Relaxed structures from a DFT study of Li on Ge's site in Ge4SeS3 (P-1)

They can include metastable forms and reference structures, such as a clean host or a free molecule. Learned potentials proposed many of the starting structures, and made any amorphous part.

A periodic cell (Ge31LiS24Se8, charge -1), relaxed in r2SCAN+rVV10:
64
Lattice="2.3529 -11.3034 -0.0003 -11.5463 -0.0593 -0.0006 -3.515 2.8268 -10.6645" pbc="T T T"
Ge -1.092 -7.366 -9.48
Ge -6.881 -7.42 -9.43
Ge -10.324 -4.635 -9.435
Ge -8.025 -1.791 -9.404
Ge -11.478 1.024 -9.372
Ge -13.722 -1.844 -9.29
Ge -5.684 1.063 -9.346
S -12.664 -5.057 -9.207
Ge -4.495 -4.669 -9.236
S -9.256 -7.859 -9.107
S -3.476 -7.824 -9.088
S -6.939 -5.012 -9.076
S -10.401 -2.203 -9.084
S -4.576 -2.215 -9.068
S -13.85 0.611 -9.069
S -8.076 0.63 -9.073
S -9.816 -5.027 -7.054
Se -0.615 -7.692 -6.968
S -10.938 0.634 -7.02
S -5.145 0.63 -7.001
Se -6.391 -7.812 -6.944
S -4.078 -5.03 -6.938
Li -1.713 -4.645 -6.916
Se -7.506 -2.157 -6.921
Se -1.736 -2.118 -6.841
Ge -9.661 -7.408 -6.738
Ge -3.888 -7.366 -6.699
Ge -7.426 -4.687 -6.717
Ge -10.838 -1.774 -6.7
Ge -4.975 -1.787 -6.727
Ge -8.58 0.989 -6.716
Ge -2.777 1.044 -6.706
Ge -9.927 -9.541 -3.972
Ge -4.147 -9.505 -3.976
Ge -7.703 -6.763 -3.966
Ge -11.083 -3.921 -3.955
Ge -5.288 -3.878 -4
Ge -8.87 -1.124 -3.968
Ge -3.064 -1.117 -3.998
Ge -1.892 -6.725 -3.939
S -7.554 -9.166 -3.662
S -1.775 -9.122 -3.661
Se -10.927 -6.437 -3.676
Se -5.178 -6.397 -3.742
S -8.722 -3.523 -3.652
S -2.926 -3.508 -3.651
Se -12.116 -0.766 -3.732
Se -6.361 -0.727 -3.737
S -4.631 -9.164 -1.6
S 1.157 -9.179 -1.599
S -8.037 -6.346 -1.584
S -2.298 -6.322 -1.581
S -5.786 -3.516 -1.613
S -0.007 -3.508 -1.601
S -9.262 -0.692 -1.588
S -3.484 -0.669 -1.612
Ge -7.018 -9.577 -1.3
Ge -1.232 -9.559 -1.291
Ge -8.165 -3.928 -1.286
Ge -2.396 -3.904 -1.289
Ge -4.682 -6.745 -1.236
Ge -11.632 -1.144 -1.228
Ge -5.848 -1.104 -1.249
Ge -10.39 -6.83 -1.122

A periodic cell (Ge31LiS24Se8, charge +1), relaxed in r2SCAN+rVV10:
64
Lattice="2.3529 -11.3034 -0.0003 -11.5463 -0.0593 -0.0006 -3.515 2.8268 -10.6645" pbc="T T T"
Ge -4.742 -4.474 -9.755
Ge -1.056 -7.473 -9.431
Ge -6.805 -7.383 -9.41
Ge -8.054 -1.795 -9.39
Ge -11.439 1.075 -9.373
Ge -10.605 -4.508 -9.255
Ge -2.209 -1.753 -9.331
Ge -5.589 0.821 -9.331
S -3.342 -8.078 -9.151
S -9.175 -7.803 -9.098
S -4.641 -2.159 -9.111
S -13.831 0.64 -9.07
S -8.015 0.61 -9.068
S -7.004 -4.978 -9.016
S -10.462 -2.159 -9.045
S -1.646 -5.131 -8.889
S -3.316 -5.147 -7.512
Se -6.186 -7.721 -6.952
S -9.901 -4.981 -7.016
S -5.085 0.516 -6.955
S -10.893 0.742 -7.017
Se -0.549 -7.773 -6.946
Se -7.563 -2.107 -6.9
Se -1.765 -2.049 -6.861
Ge -3.608 -7.531 -6.844
Ge -9.599 -7.409 -6.749
Ge -4.992 -1.889 -6.713
Ge -2.688 0.939 -6.683
Ge -8.503 1.045 -6.709
Ge -7.498 -4.597 -6.642
Ge -10.868 -1.645 -6.633
Li -1.163 -4.49 -6.394
Ge -9.904 -9.533 -3.983
Ge -4.132 -9.541 -4.008
Ge -8.873 -1.104 -3.959
Ge -3.077 -1.12 -3.999
Ge -7.732 -6.766 -3.926
Ge -1.975 -6.78 -3.919
Ge -11.133 -3.873 -3.906
Ge -5.372 -3.855 -3.902
S -7.536 -9.158 -3.672
S -1.753 -9.151 -3.688
Se -11.017 -6.42 -3.74
Se -5.227 -6.376 -3.692
S -8.776 -3.522 -3.652
S -2.976 -3.527 -3.661
Se -12.117 -0.756 -3.732
Se -6.356 -0.755 -3.728
S -4.606 -9.197 -1.635
S 1.148 -9.139 -1.617
S -5.835 -3.526 -1.554
S -0.054 -3.489 -1.584
S -9.255 -0.69 -1.58
S -3.464 -0.698 -1.624
S -8.155 -6.343 -1.546
S -2.396 -6.334 -1.521
Ge -6.999 -9.577 -1.316
Ge -1.228 -9.595 -1.348
Ge 1.026 -6.729 -1.264
Ge -8.244 -3.911 -1.272
Ge -2.465 -3.859 -1.306
Ge -4.78 -6.821 -1.218
Ge -11.625 -1.115 -1.241
Ge -5.844 -1.093 -1.228

A periodic cell (Ge31LiS24Se8, charge -1), relaxed in r2SCAN+rVV10:
64
Lattice="2.3529 -11.3034 -0.0003 -11.5463 -0.0593 -0.0006 -3.515 2.8268 -10.6645" pbc="T T T"
Ge -6.861 -7.472 -9.381
Li -1.229 -7.268 -9.355
Ge -10.332 -4.608 -9.388
Ge -4.476 -4.64 -9.351
Ge -8.038 -1.774 -9.414
Ge -2.228 -1.724 -9.4
Ge -5.735 1.079 -9.38
Ge -11.495 1.033 -9.329
S -3.549 -7.885 -9.167
S -12.655 -4.936 -9.15
S -6.877 -5.041 -9.079
S -10.394 -2.179 -9.08
S -4.603 -2.21 -9.088
S -8.124 0.617 -9.065
S -9.258 -7.868 -9.04
S -13.872 0.65 -9.046
S -3.933 -5.063 -7.028
S -9.766 -5.028 -7.016
S -10.956 0.622 -6.976
S -5.187 0.641 -7.015
Se -6.364 -7.807 -6.897
Se -0.599 -7.753 -6.927
Se -7.504 -2.165 -6.936
Se -1.758 -2.093 -6.92
Ge -3.792 -7.494 -6.839
Ge -1.542 -4.652 -6.821
Ge -9.683 -7.43 -6.668
Ge -7.394 -4.693 -6.727
Ge -10.798 -1.777 -6.709
Ge -4.994 -1.751 -6.732
Ge -8.58 0.98 -6.696
Ge -2.823 1.079 -6.663
Ge -9.921 -9.531 -3.952
Ge -4.131 -9.516 -3.976
Ge -7.675 -6.763 -3.964
Ge -1.87 -6.773 -4.021
Ge -11.079 -3.921 -3.977
Ge -5.302 -3.877 -3.982
Ge -8.843 -1.146 -3.999
Ge -3.098 -1.101 -3.983
Se -6.341 -0.743 -3.752
Se -10.921 -6.43 -3.687
Se -5.162 -6.394 -3.738
S -8.707 -3.543 -3.669
S -2.939 -3.501 -3.67
Se -12.13 -0.763 -3.739
S -7.537 -9.17 -3.647
S -1.768 -9.161 -3.635
S -4.645 -9.182 -1.601
S 1.167 -9.157 -1.573
S -8.047 -6.346 -1.577
S -2.297 -6.321 -1.612
S -5.787 -3.523 -1.608
S -0.025 -3.471 -1.598
S -9.235 -0.721 -1.634
S -3.477 -0.685 -1.602
Ge -7.01 -9.603 -1.31
Ge -1.215 -9.571 -1.251
Ge -8.174 -3.927 -1.299
Ge -2.42 -3.913 -1.3
Ge -11.622 -1.138 -1.266
Ge -5.853 -1.106 -1.25
Ge -10.412 -6.797 -1.169
Ge -4.662 -6.751 -1.239

A periodic cell (Ge31LiS24Se8, charge +1), relaxed in r2SCAN+rVV10:
64
Lattice="2.3529 -11.3034 -0.0003 -11.5463 -0.0593 -0.0006 -3.515 2.8268 -10.6645" pbc="T T T"
Li -1.589 -7.203 -10.164
Ge -2.286 -1.739 -9.45
Ge -6.727 -7.491 -9.384
Ge -8.046 -1.833 -9.387
Ge -11.408 0.991 -9.369
Ge -5.812 1.124 -9.442
Ge -4.434 -4.586 -9.344
Ge -10.135 -4.801 -9.212
S -13.851 0.658 -9.173
S -9.155 -7.908 -9.068
S -3.632 -7.847 -9.119
S -6.783 -5.048 -9.054
S -4.647 -2.148 -9.105
S -10.408 -2.366 -9.03
S -8.162 0.579 -9.045
S -12.421 -5.535 -8.581
Se -0.516 -7.359 -7.154
S -5.152 0.702 -7.069
S -4.014 -4.996 -6.965
S -10.958 0.558 -7.004
Ge -2.883 1.306 -6.973
Se -6.371 -7.826 -6.871
S -9.512 -5.116 -6.909
Se -7.479 -2.179 -6.91
Se -1.81 -1.994 -6.941
Ge -3.819 -7.45 -6.781
Ge -9.513 -7.496 -6.722
Ge -7.16 -4.698 -6.666
Ge -10.814 -1.839 -6.693
Ge -4.971 -1.711 -6.745
Ge -8.591 0.943 -6.673
Ge -1.785 -4.466 -6.325
Ge -9.872 -9.579 -4.014
Ge -4.194 -9.508 -3.988
Ge -11.049 -3.891 -3.961
Ge -5.357 -3.865 -3.955
Ge -8.806 -1.201 -4.026
Ge -3.087 -1.032 -3.997
Ge -7.691 -6.813 -3.898
Ge -1.997 -6.672 -3.899
Se -11.001 -6.414 -3.752
Se -6.321 -0.739 -3.773
S -1.831 -9.074 -3.706
Se -5.191 -6.39 -3.699
S -8.671 -3.602 -3.654
S -2.962 -3.443 -3.694
Se -12.103 -0.79 -3.735
S -7.518 -9.229 -3.63
S -9.181 -0.788 -1.653
S -4.647 -9.199 -1.597
S 1.076 -9.091 -1.646
S -5.789 -3.526 -1.584
S -0.03 -3.469 -1.577
S -3.495 -0.619 -1.636
S -8.105 -6.412 -1.541
S -2.332 -6.283 -1.535
Ge -1.307 -9.508 -1.35
Ge -6.993 -9.685 -1.305
Ge -10.504 -6.744 -1.29
Ge -8.171 -3.968 -1.285
Ge -2.435 -3.852 -1.291
Ge -11.557 -1.139 -1.288
Ge -5.87 -1.095 -1.27
Ge -4.72 -6.769 -1.203

A periodic cell (Ge31LiS24Se8, charge -1), relaxed in r2SCAN+rVV10:
64
Lattice="2.3529 -11.3034 -0.0003 -11.5463 -0.0593 -0.0006 -3.515 2.8268 -10.6645" pbc="T T T"
Ge -1.126 -7.354 -9.523
Ge -6.841 -7.417 -9.416
Ge -10.299 -4.629 -9.357
Ge -8.041 -1.781 -9.427
Ge -2.252 -1.723 -9.414
Ge -11.497 1.018 -9.357
Ge -5.749 1.067 -9.434
Ge -4.518 -4.595 -9.338
S -9.195 -7.854 -9.069
S -3.484 -7.813 -9.113
S -12.692 -5.003 -9.066
S -10.41 -2.212 -9.068
S -4.626 -2.193 -9.064
S -8.125 0.637 -9.073
S -6.921 -4.993 -9.028
S -13.878 0.624 -9.035
Se -0.592 -7.738 -6.985
S -9.775 -5.03 -6.988
S -3.98 -5.008 -6.997
S -10.954 0.62 -6.998
S -5.213 0.676 -7.042
Se -6.35 -7.804 -6.938
Se -7.54 -2.136 -6.925
Se -1.763 -2.099 -6.914
Ge -9.642 -7.434 -6.687
Ge -3.824 -7.423 -6.728
Ge -7.405 -4.656 -6.668
Ge -1.604 -4.625 -6.679
Ge -10.809 -1.773 -6.686
Ge -5.039 -1.708 -6.682
Ge -8.576 0.972 -6.688
Ge -2.857 1.06 -6.638
Ge -4.112 -9.518 -4.033
Ge -7.676 -6.774 -3.962
Ge -1.907 -6.791 -4.019
Ge -5.287 -3.881 -3.974
Ge -11.102 -3.9 -3.944
Ge -8.867 -1.103 -3.928
Ge -9.94 -9.489 -3.833
Se -5.162 -6.4 -3.765
Ge -3.134 -1.104 -3.829
S -7.526 -9.168 -3.671
S -1.801 -9.133 -3.74
Se -10.94 -6.417 -3.736
S -8.73 -3.508 -3.654
S -2.918 -3.533 -3.658
Se -12.154 -0.735 -3.72
Se -6.357 -0.745 -3.734
S -4.588 -9.177 -1.645
S -2.289 -6.377 -1.615
S -8.045 -6.328 -1.594
S -5.797 -3.556 -1.607
S -0.035 -3.481 -1.579
S -9.27 -0.673 -1.568
Li -1.1 -9.674 -1.489
S 1.238 -9.101 -1.502
S -3.493 -0.781 -1.502
Ge -6.986 -9.541 -1.321
Ge -4.651 -6.778 -1.278
Ge -8.169 -3.93 -1.307
Ge -2.426 -3.943 -1.307
Ge -11.652 -1.117 -1.254
Ge -10.416 -6.817 -1.233
Ge -5.805 -1.134 -1.231

A periodic cell (Ge31LiS24Se8, charge +1), relaxed in r2SCAN+rVV10 with forces of up to 0.14 eV/Å left:
64
Lattice="2.3529 -11.3034 -0.0003 -11.5463 -0.0593 -0.0006 -3.515 2.8268 -10.6645" pbc="T T T"
Ge -2.251 -1.78 -9.48
Ge -8.063 -1.743 -9.467
Ge -12.556 -7.501 -9.367
Ge -6.874 -7.344 -9.416
Ge -11.439 1.034 -9.394
Ge -10.296 -4.649 -9.314
Ge -4.616 -4.611 -9.338
Ge -5.669 0.989 -9.331
S -9.207 -7.839 -9.063
S -10.426 -2.208 -9.094
S -4.635 -2.211 -9.146
S -13.844 0.585 -9.13
S -8.075 0.69 -9.11
S -3.376 -7.901 -9.033
S -12.681 -5.087 -8.996
S -7.002 -4.942 -9.008
Se -6.364 -7.758 -6.951
S -9.818 -5.028 -6.951
S -4.054 -4.973 -7.025
Se -7.557 -2.091 -6.967
S -10.936 0.618 -7.038
S -5.122 0.604 -7.012
Se -0.541 -7.844 -6.871
Se -1.751 -2.161 -6.921
Ge -5.038 -1.804 -6.767
Ge -2.728 0.942 -6.762
Ge -9.593 -7.44 -6.665
Ge -3.879 -7.366 -6.658
Ge -1.669 -4.684 -6.651
Ge -10.764 -1.781 -6.731
Ge -8.57 1.008 -6.742
Ge -7.46 -4.605 -6.629
Ge -2.951 -1.254 -4.36
Ge -4.126 -9.519 -3.983
Ge -7.636 -6.746 -4.013
Ge -5.304 -3.818 -3.99
Ge -9.073 -1.08 -4.017
Ge -9.9 -9.494 -3.872
Ge -11.174 -3.918 -3.939
Se -6.581 -0.702 -3.844
S -7.477 -9.149 -3.716
Ge -1.824 -7.101 -3.683
Se -10.982 -6.455 -3.685
Se -5.136 -6.326 -3.735
S -2.899 -3.583 -3.686
S -8.802 -3.481 -3.713
Se -12.135 -0.76 -3.745
S -1.754 -9.678 -3.404
S -3.769 -0.051 -2.078
S -4.633 -9.156 -1.652
S -5.81 -3.367 -1.654
S -8.007 -6.265 -1.644
S -0.02 -3.509 -1.569
S -9.368 -0.654 -1.622
S 1.405 -9.097 -1.526
S -2.314 -6.359 -1.503
Ge -8.189 -3.856 -1.373
Ge -6.037 -0.911 -1.395
Ge -7.078 -9.51 -1.344
Ge -2.397 -3.889 -1.314
Ge -10.322 -6.826 -1.189
Ge -4.722 -6.757 -1.239
Ge -0.156 -1.07 -1.235
Li -0.645 -9.707 -0.502

A periodic cell (Ge71LiS54Se18, charge -1), relaxed in r2SCAN+rVV10:
144
Lattice="6.8548 8.5378 -10.6638 6.9353 8.5062 10.6651 10.3842 -8.4173 -10.6642" pbc="T T T"
Se 17.819 0.82 -17.618
Ge 14.561 1.168 -17.383
Ge 14.3 -0.912 -14.689
Ge 16.496 1.809 -14.674
Ge 13.098 4.728 -14.646
Ge 18.857 4.742 -14.628
S 16.597 -0.526 -14.367
Se 13.24 2.204 -14.424
S 15.464 5.09 -14.337
S 21.229 5.137 -14.337
S 11.492 -3.419 -12.255
S 13.787 -0.602 -12.295
S 10.327 2.228 -12.264
S 16.089 2.233 -12.282
S 12.598 5.034 -12.273
S 18.365 5.078 -12.264
Ge 11.408 -0.99 -11.975
Ge 10.213 4.643 -11.982
Ge 15.978 4.648 -11.976
Ge 13.725 1.801 -11.941
Ge 12.538 7.45 -11.926
Ge 18.297 7.492 -11.917
Ge 10.494 -7.335 -9.444
Ge 12.83 -4.524 -9.389
Ge 9.319 -1.678 -9.439
Ge 15.086 -1.639 -9.423
Ge 11.647 1.136 -9.367
Ge 17.398 1.168 -9.368
Ge 8.139 3.975 -9.414
Ge 13.909 3.994 -9.426
Ge 19.693 4.022 -9.443
Ge 10.455 6.787 -9.361
Ge 16.232 6.816 -9.379
Ge 22.013 6.846 -9.377
S 10.436 -4.917 -9.092
S 12.731 -2.09 -9.101
S 9.258 0.737 -9.079
S 11.536 3.558 -9.084
S 17.311 3.572 -9.096
S 8.075 6.384 -9.057
S 13.845 6.414 -9.08
S 19.625 6.444 -9.09
S 10.354 9.208 -9.079
S 16.133 9.234 -9.091
S 21.908 9.269 -9.089
S 15.005 0.782 -9.043
S 7.576 -4.967 -7.019
Se 9.803 -2.08 -6.953
S 6.392 0.684 -7.014
S 12.151 0.712 -7.002
S 5.197 6.345 -7.015
S 10.987 6.366 -7.008
S 16.761 6.391 -7.023
Se 18.988 9.276 -6.951
Se 8.62 3.575 -6.932
Se 14.39 3.616 -6.933
Se 13.214 9.259 -6.943
Ge 9.949 -4.612 -6.714
Ge 6.517 -1.721 -6.731
Ge 12.309 -1.692 -6.724
Ge 8.763 1.047 -6.707
Ge 14.516 1.091 -6.682
Ge 5.348 3.946 -6.704
Ge 11.127 3.965 -6.711
Ge 16.901 3.993 -6.721
Ge 7.563 6.714 -6.666
Ge 13.357 6.732 -6.709
Ge 19.136 6.75 -6.714
Ge 9.94 9.617 -6.703
Ge 15.721 9.664 -6.726
Ge 8.457 -1.047 -3.955
Ge 14.227 -0.999 -3.961
Ge 5.064 1.832 -3.974
Ge 10.806 1.893 -3.953
Ge 16.598 1.926 -3.97
Ge 18.856 4.685 -3.951
Ge 15.43 7.579 -3.96
Ge 11.903 10.297 -3.955
Ge 17.669 10.319 -3.97
Ge 14.254 13.218 -3.974
Ge 13.037 4.668 -3.945
Se 5.2 -0.699 -3.752
Ge 7.234 4.615 -3.84
Ge 9.646 7.58 -3.845
Se 10.965 -0.639 -3.738
Se 16.738 -0.602 -3.75
S 7.433 2.174 -3.683
S 13.182 2.259 -3.662
S 18.968 2.273 -3.671
Se 4.034 4.967 -3.739
Se 9.762 5.029 -3.711
Se 15.554 5.05 -3.736
S 12.064 7.9 -3.68
S 17.804 7.923 -3.671
Se 8.63 10.645 -3.744
Se 14.415 10.698 -3.75
S 16.624 13.571 -3.679
S 2.277 -0.669 -1.601
S 8.051 -0.649 -1.594
S 13.82 -0.594 -1.595
S 4.55 2.119 -1.609
S 10.314 2.206 -1.591
S 16.102 2.236 -1.603
S 12.639 5.071 -1.583
S 14.943 7.885 -1.599
S 11.514 10.729 -1.596
S 13.76 13.535 -1.606
S 6.875 4.911 -1.516
S 9.26 7.881 -1.521
Li 6.911 7.327 -1.448
Ge 2.18 1.753 -1.32
Ge 7.915 1.793 -1.324
Ge 13.714 1.83 -1.312
Ge 10.255 4.632 -1.254
Ge 16.054 4.657 -1.256
Ge 12.532 7.506 -1.321
Ge 9.134 10.219 -1.251
Ge 14.887 10.298 -1.261
Ge 11.373 13.128 -1.319
Ge 13.696 15.947 -1.264
Ge 4.562 4.553 -1.25
Ge 5.869 1.111 1.232
Ge 11.651 1.14 1.227
Ge 8.176 3.952 1.239
Ge 10.449 6.825 1.171
Ge 13.985 3.96 1.286
Ge 12.809 9.623 1.29
S 8.081 6.372 1.548
S 5.797 3.526 1.592
S 11.602 3.553 1.581
S 13.886 6.382 1.57
S 10.42 9.236 1.589
S 12.7 12.042 1.588
S 2.952 3.482 3.649
S 8.723 3.521 3.622
S 7.555 9.164 3.638
Se 5.187 6.367 3.714
Se 10.95 6.402 3.688
Se 9.776 12.052 3.719
Ge 11.087 3.884 3.943
Ge 7.704 6.752 3.919
Ge 5.321 3.837 3.961
Ge 9.927 9.528 3.958
Ge 9.63 7.432 6.696

A periodic cell (Ge31LiS24Se8, charge -1), relaxed in HSE06:
64
Lattice="2.3529 -11.3034 -0.0003 -11.5463 -0.0593 -0.0006 -3.515 2.8268 -10.6645" pbc="T T T"
Ge -1.139 -7.346 -9.501
Ge -6.875 -7.407 -9.4
Ge -10.307 -4.627 -9.357
Ge -8.055 -1.769 -9.419
Ge -2.261 -1.713 -9.408
Ge -11.495 1.014 -9.366
Ge -5.75 1.067 -9.423
Ge -4.534 -4.584 -9.332
S -9.219 -7.865 -9.065
S -3.489 -7.819 -9.097
S -12.696 -4.996 -9.061
S -10.416 -2.215 -9.057
S -4.629 -2.19 -9.061
S -8.125 0.647 -9.068
S -6.93 -4.986 -9.026
S -13.876 0.635 -9.035
Se -0.59 -7.742 -6.982
S -9.774 -5.019 -7.002
S -3.98 -5.008 -7.008
S -10.954 0.629 -7.012
S -5.213 0.67 -7.046
Se -6.352 -7.804 -6.941
Se -7.55 -2.138 -6.929
Se -1.774 -2.107 -6.92
Ge -9.641 -7.418 -6.695
Ge -3.832 -7.415 -6.725
Ge -7.409 -4.659 -6.671
Ge -1.611 -4.631 -6.685
Ge -10.822 -1.759 -6.691
Ge -5.046 -1.713 -6.688
Ge -8.584 0.974 -6.694
Ge -2.859 1.051 -6.654
Ge -4.108 -9.508 -4.027
Ge -7.667 -6.785 -3.956
Ge -1.901 -6.798 -4.011
Ge -5.286 -3.875 -3.967
Ge -11.103 -3.893 -3.941
Ge -8.859 -1.113 -3.926
Ge -9.931 -9.481 -3.831
Se -5.155 -6.395 -3.767
Ge -3.133 -1.114 -3.823
S -7.524 -9.172 -3.659
S -1.801 -9.136 -3.734
Se -10.931 -6.412 -3.732
S -2.923 -3.538 -3.651
Se -12.156 -0.726 -3.705
Se -6.349 -0.736 -3.731
S -8.735 -3.515 -3.642
S -4.595 -9.188 -1.647
S -2.279 -6.356 -1.624
S -8.038 -6.329 -1.602
S -5.793 -3.564 -1.608
S -0.026 -3.49 -1.583
S -9.265 -0.676 -1.577
Li -1.083 -9.682 -1.498
S 1.252 -9.11 -1.505
S -3.479 -0.781 -1.505
Ge -6.983 -9.55 -1.32
Ge -4.632 -6.79 -1.293
Ge -8.16 -3.936 -1.311
Ge -2.416 -3.932 -1.309
Ge -11.637 -1.129 -1.259
Ge -10.403 -6.83 -1.244
Ge -5.785 -1.144 -1.246

A periodic cell (Ge31LiS24Se8, net moment 1 μB), relaxed in HSE06:
64
Lattice="2.3529 -11.3034 -0.0003 -11.5463 -0.0593 -0.0006 -3.515 2.8268 -10.6645" pbc="T T T"
Ge -1.098 -7.371 -9.492
Ge -6.83 -7.422 -9.404
Ge -10.266 -4.636 -9.362
Ge -8.03 -1.77 -9.441
Ge -2.242 -1.725 -9.431
Ge -11.489 1.013 -9.379
Ge -5.737 1.056 -9.434
Ge -4.486 -4.603 -9.341
S -9.186 -7.865 -9.069
S -3.457 -7.83 -9.101
S -8.109 0.63 -9.073
S -12.64 -5.021 -9.042
S -6.873 -4.999 -9.01
S -10.37 -2.231 -9.047
S -4.584 -2.214 -9.041
S -13.86 0.606 -9.038
S -5.19 0.657 -7.056
Se -0.571 -7.759 -6.981
S -9.738 -5.046 -7.022
S -3.938 -5.031 -7.022
Se -7.506 -2.152 -6.963
Se -1.725 -2.133 -6.956
S -10.936 0.602 -7.029
Se -6.337 -7.813 -6.939
Ge -9.617 -7.449 -6.708
Ge -3.809 -7.441 -6.735
Ge -7.384 -4.663 -6.672
Ge -1.576 -4.651 -6.679
Ge -10.784 -1.776 -6.683
Ge -5.017 -1.713 -6.674
Ge -8.571 0.961 -6.691
Ge -2.84 1.036 -6.643
Ge -4.115 -9.49 -4.034
Ge -7.674 -6.775 -3.992
Ge -1.906 -6.789 -4.034
Ge -11.127 -3.883 -3.953
Ge -5.312 -3.859 -3.991
Ge -9.936 -9.466 -3.851
Ge -8.89 -1.077 -3.921
Ge -3.161 -1.076 -3.831
S -7.528 -9.155 -3.668
S -1.808 -9.118 -3.743
Se -10.956 -6.391 -3.709
Se -5.175 -6.368 -3.74
Se -12.174 -0.716 -3.724
Se -6.378 -0.718 -3.726
S -8.77 -3.478 -3.623
S -2.959 -3.501 -3.64
S -4.6 -9.152 -1.648
S -8.059 -6.308 -1.631
S -2.312 -6.333 -1.644
S -5.837 -3.534 -1.639
S -0.083 -3.463 -1.612
S -9.305 -0.655 -1.583
Li -1.071 -9.673 -1.513
S 1.258 -9.092 -1.514
S -3.513 -0.778 -1.513
Ge -6.995 -9.523 -1.327
Ge -4.647 -6.771 -1.277
Ge -8.183 -3.93 -1.312
Ge -2.446 -3.925 -1.316
Ge -0.136 -1.04 -1.273
Ge -10.4 -6.823 -1.232
Ge -5.823 -1.121 -1.243

A periodic cell (Ge31LiS24Se8, charge +1), relaxed in HSE06:
64
Lattice="2.3529 -11.3034 -0.0003 -11.5463 -0.0593 -0.0006 -3.515 2.8268 -10.6645" pbc="T T T"
Ge -2.262 -1.771 -9.462
Ge -8.083 -1.74 -9.453
Ge -12.566 -7.482 -9.375
Ge -6.894 -7.339 -9.401
Ge -11.45 1.035 -9.392
Ge -10.304 -4.639 -9.317
Ge -4.631 -4.606 -9.337
Ge -5.684 0.991 -9.326
S -9.22 -7.843 -9.061
S -10.442 -2.206 -9.082
S -4.643 -2.214 -9.145
S -13.851 0.59 -9.127
S -8.087 0.689 -9.103
S -3.384 -7.901 -9.039
S -12.685 -5.073 -8.993
S -7.009 -4.938 -9.013
S -9.814 -5.026 -6.968
S -4.055 -4.975 -7.038
Se -7.571 -2.094 -6.965
S -10.945 0.618 -7.049
S -5.129 0.602 -7.025
Se -6.379 -7.761 -6.946
Se -0.552 -7.841 -6.885
Se -1.764 -2.151 -6.916
Ge -5.052 -1.797 -6.773
Ge -2.743 0.945 -6.776
Ge -9.603 -7.433 -6.676
Ge -3.891 -7.363 -6.677
Ge -1.681 -4.682 -6.662
Ge -10.775 -1.776 -6.725
Ge -8.583 1.004 -6.746
Ge -7.461 -4.611 -6.644
Ge -2.939 -1.242 -4.346
Ge -4.119 -9.53 -3.968
Ge -7.628 -6.758 -4.002
Ge -5.293 -3.821 -3.972
Ge -9.045 -1.093 -4.011
Ge -9.894 -9.483 -3.858
Ge -11.158 -3.905 -3.937
Se -6.561 -0.709 -3.834
S -7.48 -9.155 -3.703
Ge -1.815 -7.101 -3.684
Se -10.971 -6.451 -3.686
Se -5.13 -6.333 -3.745
S -2.894 -3.567 -3.679
S -8.792 -3.488 -3.697
Se -12.114 -0.751 -3.75
S -1.758 -9.704 -3.412
S -3.773 -0.025 -2.078
S -4.643 -9.171 -1.652
S -5.803 -3.363 -1.652
S -7.993 -6.273 -1.645
S -0.011 -3.503 -1.576
S -9.343 -0.656 -1.632
S 1.411 -9.106 -1.514
S -2.307 -6.356 -1.512
Ge -8.179 -3.871 -1.368
Ge -6.032 -0.916 -1.39
Ge -7.07 -9.518 -1.341
Ge -4.704 -6.774 -1.262
Ge -2.378 -3.903 -1.32
Ge -0.125 -1.069 -1.253
Ge -10.31 -6.838 -1.203
Li -0.63 -9.713 -0.476

A periodic cell (Ge31LiS24Se8, charge -1), relaxed in DD-RSH-CAM:
64
Lattice="2.3529 -11.3034 -0.0003 -11.5463 -0.0593 -0.0006 -3.515 2.8268 -10.6645" pbc="T T T"
Ge -1.136 -7.353 -9.51
Ge -6.867 -7.409 -9.414
Ge -10.305 -4.624 -9.361
Ge -8.055 -1.773 -9.428
Ge -2.264 -1.723 -9.419
Ge -11.495 1.02 -9.37
Ge -5.748 1.064 -9.427
Ge -4.533 -4.59 -9.341
S -9.212 -7.856 -9.068
S -3.487 -7.821 -9.096
S -12.696 -5.002 -9.066
S -10.419 -2.21 -9.061
S -4.634 -2.194 -9.064
S -8.127 0.643 -9.074
S -6.934 -4.986 -9.029
S -13.878 0.628 -9.043
Se -0.597 -7.737 -6.978
S -9.781 -5.025 -6.999
S -3.983 -5.009 -7.009
S -10.956 0.625 -7.013
S -5.209 0.669 -7.046
Se -6.361 -7.796 -6.938
Se -7.551 -2.128 -6.926
Se -1.777 -2.097 -6.918
Ge -9.642 -7.425 -6.69
Ge -3.835 -7.416 -6.72
Ge -7.416 -4.653 -6.671
Ge -1.613 -4.627 -6.687
Ge -10.818 -1.764 -6.686
Ge -5.042 -1.716 -6.683
Ge -8.585 0.977 -6.695
Ge -2.852 1.051 -6.657
Ge -4.106 -9.513 -4.026
Ge -7.671 -6.784 -3.961
Ge -1.902 -6.794 -4.016
Ge -5.282 -3.878 -3.965
Ge -11.1 -3.899 -3.937
Ge -8.859 -1.11 -3.932
Ge -9.929 -9.488 -3.828
Se -5.152 -6.405 -3.77
Ge -3.131 -1.107 -3.827
S -7.523 -9.172 -3.66
S -1.798 -9.133 -3.731
Se -10.928 -6.423 -3.736
S -2.918 -3.53 -3.651
Se -12.148 -0.737 -3.713
Se -6.344 -0.746 -3.733
S -8.731 -3.511 -3.644
S -4.593 -9.181 -1.644
S -2.28 -6.359 -1.621
S -8.037 -6.329 -1.6
S -5.794 -3.558 -1.603
S -0.028 -3.485 -1.577
S -9.265 -0.677 -1.575
Li -1.082 -9.683 -1.497
S 1.25 -9.108 -1.5
S -3.478 -0.78 -1.503
Ge -6.984 -9.549 -1.313
Ge -4.636 -6.782 -1.281
Ge -8.165 -3.934 -1.305
Ge -2.419 -3.933 -1.303
Ge -10.405 -6.826 -1.234
Ge -11.64 -1.122 -1.25
Ge -5.787 -1.136 -1.232
